| crystal | system | method | remark | result |
|---|---|---|---|---|
| polar orthorhombic HfO2 (space group Pca2_1) with 9.38% of the cations replaced by La and 9.38% by V | at zero stress, one Hf26La3V3O64 SQS realization, spatially uniform switching, roles of polar and spacer layers exchanged | HSE06 on r2SCAN+rVV10 geometries | the polar phase is strongly distorted | calculated band gap (at the transition state) 3.64 eV |
| Hf0.5Zr0.5O2:Sr (Pca2₁, 3.12% cation-site substitution, 1.56% of O sites vacant for charge balance) | (001) film, -2% biaxial strain, Zr16Hf15SrO63 SQS cell, homogeneous polarization switching with polar and spacer layers interchanged | HSE06 on r2SCAN+rVV10 geometries | - | calculated band gap (at the transition state) 5.38 eV |
| Ca/Hf co-substituted wurtzite AlN with cation-site fractions of 8.33% Ca and 8.33% Hf | (0001) film with ε_xx = ε_yy = 0% in the film plane, one Al40Ca4Hf4N48 SQS supercell, all dipoles reversed together via the layered hexagonal structure | HSE06 on r2SCAN+rVV10 geometries | - | calculated band gap (at the transition state) 2.92 eV |
| bilayer van der Waals heterostructure of MgCl2 on GaS in the antiparallel AbbA BaC configuration | bottom-up stacking notation, uppercase anions, strained into a commensurate 1×1 cell | HSE06 on r2SCAN+rVV10 geometries | not checked against measurements | calculated band gap 3.21 eV |
| antipolar Pbca-HfO2 with 6.25% of the host cations replaced by gadolinium and 1.56% of the oxygen sites left vacant to compensate | film constrained in plane to the (001) net of the polar phase, biaxially strained by +2%, own lowest-energy orientation, alloy modeled by one Hf30Gd2O63 SQS | GGA-PBEsol | not checked against measurements; 4f levels left out | calculated band gap (counting any defect levels) 3.91 eV |
| bilayer of MoSiGeN4 (N-Ge-N-Mo-N-Si-N from the bottom) on MoSiGeN4 (N-Si-N-Mo-N-Ge-N from the bottom) in AbBcBbA BaAcAaB stacking | bottom-up stacking notation, uppercase anions | rev-vdW-DF2 | not checked against measurements | calculated band gap 1.23 eV |
| Ce-substituted Pca2₁ ZrO2, 12.5% of cation sites | film constrained in plane to the (111) net of the polar phase, biaxially strained by -2%, own lowest-energy orientation, alloy modeled by one Zr28Ce4O64 SQS | r2SCAN+rVV10 | not checked against measurements | calculated band gap (counting any defect levels) 2.38 eV |
| Zn-doped rock-salt MgO (2 Zn replacing Mg in 16 formula units) | one quasi-random cell, stress-free, space group Fmmm | HSE06 on r2SCAN+rVV10 geometries | not checked against measurements | calculated band gap 5.89 eV |
| layered hexagonal Al0.75Sc0.25N (flatness imposed) with an As content of 8.33% on the anion sublattice | relaxed lattice parameters and positions (zero stress), one Al36Sc12N44As4 SQS, no configurational averaging | r²SCAN | the same calculation in HSE06 missed its lab check | calculated band gap (counting any defect levels) 1.38 eV |
| P42/nmc-phase Hf0.75Zr0.25O2 whose cation sites are 6.25% Gd and whose O sites are 1.56% vacant, the vacancies compensating the dopant | relaxed lattice parameters and positions (zero stress), one Hf23Zr7Gd2O63 SQS, no configurational averaging | HSE | not checked against measurements; 4f levels left out | calculated band gap (counting any defect levels) 5.79 eV |
| polar orthorhombic HfO2 (space group Pca2_1) with 3.12% of the cations replaced by Mg and 6.25% by Nb | relaxed lattice parameters and positions (zero stress), one Hf29Nb2MgO64 SQS, no configurational averaging | r2SCAN+rVV10 | not checked against measurements | calculated band gap (counting any defect levels) 3.49 eV |
| HfO2:Y (Pca2₁, 6.25% cation-site substitution, 1.56% of O sites vacant for charge balance) | (111) film with ε_xx = ε_yy = +1% in the film plane, one Hf30Y2O63 SQS supercell, homogeneous reversal via space group Pbcm, O atoms traversing the cation planes | HSE06 on r2SCAN+rVV10 geometries | - | calculated band gap (at the transition state) 4.90 eV |